Computed values

Ti3ON3 (space group Cmcm) / r²SCAN / net magnetic moment 0.00 μB/atom
Li2CN2(101) (space group I4/mmm) / r²SCAN / surface energy 0.37 J/m2